Computed values

aqueous Si–N bond cleavage in Si(NHSiH3)2F-NHSiH3 (Si3N4 cluster model) by H2O with the assistance of H2SO4 (3 additional explicit water molecules, 1 M preassociated etchant, associative pathway) was studied in B3LYP-D4/C-PCM (remark: this method missed its lab check; another of the molecules may react from a side branch more easily; ωB97M-V's Si-N barriers are far below those from measured etch rates), where its increase in Gibbs energy at 25 °C across the pair of points setting the barrier in ωB97M-V equals 25.4 kJ/mol.

A surface C atom (bonded to H and 3 Si; level with the adsorbate-free surface's top heavy atom) beside reacted EtSH (split into C2H5S (on Si) and H (on C)) on unterminated 4H-SiC(11-20) surface (at a coverage of 0.93/nm²) was studied in r2SCAN+rVV10 (remark: other products may be lower), where its r(C-H) equals 1.10 angstrom, its shortest C-Si bond distance equals 1.82 angstrom and its largest bond length d(C–Si) equals 1.90 angstrom.

A Ga atom (bonded to 5 O; 3.26 Å from the defect) at interstitial H (charge +1; as a hydroxyl; nearest metals Ga at 2.5 Å, Ga at 2.5 Å, Ga at 2.6 Å, Ga at 2.8 Å and Ga at 2.8 Å) in Ga2O3 in the amorphous phase was studied in LAK on r2SCAN geometries (remark: such values missed their lab check; a learned potential made the glass), where its ⁷¹Ga quadrupolar coupling constant C_Q equals 18.1 MHz.

Within ωB97M-V//r2SCAN+rVV10, the etch step *GaCl2 + HCl(g) → *GaCl2-Cl + H (on 1 N), where Cl is shared with Ga and Ga (HCl splitting its H-Cl bond) on GaN(0001) with 3 Cl per 4 outermost Ga atoms (lateral cell area of 1.05 nm²) (remark: not checked against measurements; a higher saddle may lie on the way; a lower path may exist; the polar slab has an unscreened field; the saddle covers only a later part of the step; the saddle covers only part of the step) is found to have a reverse activation barrier, E_a,rev of 1.15 eV.

oxygen interstitial close to the amorphous HfO2/amorphous InGaZn4O7 interface (amorphous InGaZn4O7 layer, 0.5 Å away from interface 1, bonded to 2 oxygen when the charge is +2, and to 2 hafnium and 1 zinc when it is -2) was studied in hybrid DFT (HSE06) (remark: one site in one model; the defect moves or rebonds away from this site), where its net spin moment, q = -2 equals 0.00 μB, its nearest-neighbour distance of the O atom (O–Hf), q = -2 equals 1.979 angstrom and its Q(O) from IAO analysis, charge state -2 equals -0.87 e.

Within rev-vdW-DF2, the CF3C(O)2CHC(CF3)O/Ir(100) adsorption system is found to have a d_min(O–Ir), adsorbate O to surface Ir of 2.00 angstrom, a d_min(C–Ir), adsorbate C to surface Ir of 2.07 angstrom, a longest intra-adsorbate O-C bond length of 1.46 angstrom, a longest intra-adsorbate C-C bond length of 1.57 angstrom and a longest intra-adsorbate C-F bond length of 1.35 angstrom.

a lone Mg adatom on stepped Au(111) at the B step (triangular microfacet) was studied in DFT (PBEsol), where its energy at the lower step edge relative to the terrace equals -0.640 eV.

A nearest-neighbor As_Te–H_i pair in zinc-blende cadmium telluride [F-43m, No. 216] (lowest-energy configuration for each charge state) was studied in DD-r2SCAN (remark: not checked against measurements), where its lowest eigenvalue of the elastic dipole tensor in charge state 0 (positive for lattice expansion) equals 0.1 eV, its intermediate principal elastic dipole component, charge 0 (sign convention: positive = expansive) equals 0.1 eV and its largest principal value of the elastic dipole tensor in charge state 0 (positive for lattice expansion) equals 0.7 eV.

Within HSE06 ΔSCF on r2SCAN geometries, a nearest-neighbor Cd_In–V_P pair in cubic indium phosphide [F-43m, No. 216] (charge 0, atom: P with 1 Cd at 2.49 Å and 3 In at 2.54 to 2.55 Å, 2.5 Å from the defect) (remark: such values missed their lab check, which had only other elements; one k-point can split like atoms by about 0.3 eV) is found to have a P 2p core-level shift relative to the perfect crystal of -0.24 eV.

The band of the scissor of NH2 bonded to Ru and Si (one mode per cell) at the reacting site after the step Ru(dmbd)(CO)3 → Ru(dmbd)(CO)2* + CO (dmbd = 2,3-dimethylbutadiene) on NH2/NH-terminated β-Si3N4(0001) (6.0 NH2 nm⁻², 6.0 NH nm⁻²) (lateral cell size 1.5 nm²) was studied in rev-vdW-DF2 (remark: such values missed their lab check in r2SCAN+rVV10; the product may have lower forms), where its harmonic frequency equals 1546 cm^-1.

Within DFT (LDA), the polar Pca2₁ phase of ZrO2 with 6.25 cat.% Nd and compensating vacancies on 1.56% of O sites (polar-phase (111) in-plane lattice, ε_∥ = +2%, this phase in its lowest-energy epitaxial orientation, single quasirandom Zr30Nd2O63 supercell) (remark: not checked against measurements) is found to have an energy relative to the polar orthorhombic Pca2_1 film of 0.0 meV per formula unit.

Within PBE0-D3(BJ)//ωB97X-D3(BJ), the homogeneous gas reaction in which SnH3Cl and BH3 swap ligands to yield SnH4 and BH2Cl (remark: not checked against measurements) is found to have an enthalpy of activation at 298 K (singlet pathway, from separated reactants) of -11.2 kJ/mol.

Within PBEsol + non-self-consistent spin-orbit coupling on rescaled r2SCAN geometries, a freestanding (112) thin film (t = 0.66 nm) of niobium phosphide [I41md, No. 109] (6 atomic layers thick, inequivalent surfaces, Nb-terminated top covered by an ordered fluorine overlayer at 3.4 atoms nm⁻²) (remark: functionals differ widely on its moments) is found to have a N(E_F) per atom of the conductor of 0.750 states/(eV atom).

Within B3LYP-D4/C-PCM, F⁻-mediated splitting of In(OH)F(H2O)-OIn(OH)2(H2O) (In2O3 model cluster) at its In–O bond under aqueous conditions (1 M etchant, 3 more waters treated explicitly, bond from the metal to the incoming group forms first) (remark: this method missed its lab check; the metal has fewer neighbors than in many solids, so may react far more easily than its film; the metal may hold too few waters; ωB97M-V's barriers on metals are below measured ones; forms with a further bridge, which can be much lower, were left out) is found to have an increase in Gibbs energy at 25 °C across the pair of points setting the barrier in ωB97M-V of 32.6 kJ/mol.

Fe_i in ZB gallium arsenide (charge +2, spin 2, about C3v symmetry, nucleus: As with 4 Ga at 2.43 to 2.46 Å, 4.7 Å from the atom with the most spin, mean of 3 alike) was studied in r2SCAN on HSE06 geometries (remark: the isotropic part lacks core polarization; in a test radical the isotropic part was over 25% off the all-electron value), where its A_iso(⁷⁵As) equals 3.06 MHz and its ⁷⁵As anisotropic HFCC (A∥ − A_iso)/2 equals 0.77 MHz.

thermal ALD of CuAl2 on Al/Cu-terminated θ-CuAl2(101) from [Cu(iPr-amd)]2, then Al(C2H5)3 (doses: 10 Pa for 2 s then 100 Pa for 10 s, with 5 s purges, iPr-amd: N,N'-diisopropylacetamidinate) was studied in a mean-field microkinetic model on rev-vdW-DF2 (worse than guessing on published processes) (remark: this model missed its lab check; growth from the precursor alone may be false; the precursor already loosens a ligand as it lands; the model has no sink for the precursor's carbon, so any that stays limits growth; saturation is unsure, as dense layers rebuild the surface; no growth of CuAl2, with solid C favoured; that may be false, as this functional puts deposition too far uphill; the co-reactant alone keeps depositing its own metal; a gap in growth may be false, as a full layer can jam in the model), where its net Al GPC at 200 °C equals 0.00 atoms/nm² and its net Cu GPC at 200 °C equals 0.00 atoms/nm².